Simulation summary

1. HfVCN (space group R3m): PET-OMat-S (machine-learned potential) frequency of the lowest Γ-point optical mode (negative values denote imaginary frequencies) 136.8 cm⁻¹
2. Ni2Ag3 (space group P-3m1): PET-OMat-S (machine-learned potential) frequency of the lowest Γ-point optical mode (negative values denote imaginary frequencies) 71.31 cm⁻¹
3. MgAl2 (space group Fd-3m), under biaxial strain of -0.75% in the (001) plane: PBEsol frequency of the lowest Γ-point optical mode (negative values denote imaginary frequencies) 113.2 cm⁻¹
4. ScAlN2 (space group R-3m), +3% [11-20] uniaxial strain: PET-OMat-S (machine-learned potential) frequency of the lowest Γ-point optical mode (negative values denote imaginary frequencies) 185.2 cm⁻¹
5. RbThCuS3 (space group Cmcm): SevenNet-0 (machine-learned potential) frequency of the lowest Γ-point optical mode (negative values denote imaginary frequencies) 29.84 cm⁻¹
6. alpha-cristobalite SiO2 (space group P41212), +1% [001] uniaxial strain: non-SCC DFTB (tight binding) frequency of the lowest Γ-point optical mode (negative values denote imaginary frequencies) 26.71 cm⁻¹
7. NaGdGa6 (space group P4/mmm): MACE-MPA-0 (machine-learned potential) frequency of the lowest Γ-point optical mode (negative values denote imaginary frequencies) 35.09 cm⁻¹
8. AgAuO (space group P4/mmm), pressure: 2.5 GPa: PBEsol frequency of the lowest Γ-point optical mode (negative values denote imaginary frequencies) -39.00 cm⁻¹
9. Mg2TlZn (space group F-43m): PET-MAD-S 1.6 (machine-learned potential) frequency of the lowest Γ-point optical mode (negative values denote imaginary frequencies) 70.79 cm⁻¹
10. Ca2NH (space group P-3m1), +4.5% shear strain between [11-20] and [1-100]: PW91 frequency of the lowest Γ-point optical mode (negative values denote imaginary frequencies) 176.2 cm⁻¹
11. GaAlP2 (space group P-4m2), +1.6% [100] uniaxial strain: PBE frequency of the lowest Γ-point optical mode (negative values denote imaginary frequencies) 123.8 cm⁻¹, relative permittivity ε_r (electronic contribution, averaged over directions) 9.398, n_∞ (orientational average) 3.066
12. Fe3Pt5 (space group Pm): MACE-MPA-0 (machine-learned potential) frequency of the lowest Γ-point optical mode (negative values denote imaginary frequencies) 47.08 cm⁻¹
13. Sr2SbTaO6 (space group P4/mmm): SevenNet-0 (machine-learned potential) frequency of the lowest Γ-point optical mode (negative values denote imaginary frequencies) -130.8 cm⁻¹
14. RuNiAl4 (space group R-3m): SevenNet-l3i5 (machine-learned potential) frequency of the lowest Γ-point optical mode (negative values denote imaginary frequencies) 48.97 cm⁻¹
15. MgCd2S3 (space group Imm2): PBEsol frequency of the lowest Γ-point optical mode (negative values denote imaginary frequencies) 54.55 cm⁻¹, relative permittivity ε_r (electronic contribution, averaged over directions) 5.397, n_∞ (orientational average) 2.323
16. CsNaI2 (space group P-3m1), at the lattice parameters of CsInI2: PBE frequency of the lowest Γ-point optical mode (negative values denote imaginary frequencies) 31.49 cm⁻¹, relative permittivity ε_r (electronic contribution, averaged over directions) 2.860, n_∞ (orientational average) 1.691, Δn (n_e − n_o) 0.021
17. HfO2 (space group P42/nmc), +3% [100] uniaxial strain: r2SCAN frequency of the lowest Γ-point optical mode (negative values denote imaginary frequencies) -107.8 cm⁻¹
18. HfZr2SiO8 (space group C2/m), -2% [100] uniaxial strain: PBEsol frequency of the lowest Γ-point optical mode (negative values denote imaginary frequencies) 16.73 cm⁻¹, relative permittivity ε_r (electronic contribution, averaged over directions) 4.849, n_∞ (orientational average) 2.202
19. NiAgCu2 (space group R3m): MACE-MPA-0 (machine-learned potential) frequency of the lowest Γ-point optical mode (negative values denote imaginary frequencies) 62.15 cm⁻¹
20. SnSi4C5 (space group P3m1), (0001) in-plane biaxial strain of -3.6%, no out-of-plane cell relaxation: GFN1-xTB (tight binding) frequency of the lowest Γ-point optical mode (negative values denote imaginary frequencies) 86.43 cm⁻¹
21. wurtzite InAs (space group P63mc), +2% [1-100] uniaxial strain: GFN1-xTB (tight binding) frequency of the lowest Γ-point optical mode (negative values denote imaginary frequencies) 14.87 cm⁻¹
22. Ni5AuZn6 (space group Pmmm): PET-OMat-S (machine-learned potential) frequency of the lowest Γ-point optical mode (negative values denote imaginary frequencies) 83.04 cm⁻¹
23. WMo2 (space group P-3m1), +1.5% uniaxial strain along [0001]: EAM (force field) frequency of the lowest Γ-point optical mode (negative values denote imaginary frequencies) 160.9 cm⁻¹
24. CuSe (space group P4/nmm), +0.8% uniaxial strain along [110]: r²SCAN+rVV10 frequency of the lowest Γ-point optical mode (negative values denote imaginary frequencies) 106.9 cm⁻¹
25. Pb3Zn3SSe5 (space group P3m1): PET-OMAD-S (machine-learned potential) frequency of the lowest Γ-point optical mode (negative values denote imaginary frequencies) -25.52 cm⁻¹
26. wurtzite CuI: PBE frequency of the lowest Γ-point optical mode (negative values denote imaginary frequencies) 38.54 cm⁻¹
27. ThOs2B2 (space group Fddd), +0.5% biaxial strain in the (010) plane: SevenNet-l3i5 (machine-learned potential) frequency of the lowest Γ-point optical mode (negative values denote imaginary frequencies) 51.26 cm⁻¹
28. Ge2SSe, nanosheet, +2% in-plane biaxial strain: PBE frequency of the lowest Γ-point optical mode (negative values denote imaginary frequencies) 45.21 cm⁻¹
29. ScBa2NbO6 (space group P4/mmm): PBEsol frequency of the lowest Γ-point optical mode (negative values denote imaginary frequencies) -175.6 cm⁻¹
30. Ca3GeSe4 (space group Pm-3m): PET-MAD-S 1.6 (machine-learned potential) frequency of the lowest Γ-point optical mode (negative values denote imaginary frequencies) -134.1 cm⁻¹
31. Ge7Si (space group P3m1), -2.25% [11-20] uniaxial strain: GFN1-xTB (tight binding) frequency of the lowest Γ-point optical mode (negative values denote imaginary frequencies) 40.99 cm⁻¹
32. InScO2 (space group P63/mmc): MACE-MPA-0 (machine-learned potential) frequency of the lowest Γ-point optical mode (negative values denote imaginary frequencies) 28.62 cm⁻¹